Within DFT (r2SCAN), Chevrel-phase Mo6KS8 is found to have a density of states within about 0.4 eV of the Fermi level of 0.560 states/eV per atom.
The Pt_Fe defect in hexagonal Fe6CaGe6 (space group P6/mmm) (site fraction 1/18) was studied in DFT-PBEsol (remark: doubtful), where its substitution energy equals -0.10 eV.
Within hybrid DFT (HSE06), orthorhombic SnLa2O5 (space group Pbam) is found to have a lattice constant a of 6.599 Å, a lattice constant b of 9.691 Å, a lattice constant c of 3.379 Å, a density of 7.325 g/cm³, a mean distance to the nearest neighbour of 2.202 Å and a shortest distance between two atoms of 2.066 Å.
cubic Fe5Si3 (space group Im-3m) was studied in DFT (LDA), where its magnetic moment equals 0.44 μB per atom. Experimentally, Fe5Si3 (D8_8 (Mn5Si3 type), P63/mcm) has a saturation moment per atom of 0.606 μB (0 K).
tetragonal GaMnSi (space group I4/mmm) was studied in DFT-PBEsol, where its volume equals 13.2 Å³ per atom.
a tetragonal NiVLaP2(100) slab (space group I-4m2) (7.6 Å thick film) was studied in DFT (r2SCAN), where its ionization energy equals 3.86 eV.
a tetragonal Cu2Ba3O6(101) slab (space group I4/mmm) (7.7 Å thick film) was studied in DFT-PBEsol, where its surface energy equals 0.70 J/m².
Within v2-sregTM, a tetragonal W5V4(110) slab (space group I4/mmm) (13.0 Å thick film) is found to have a work function of 4.94 eV.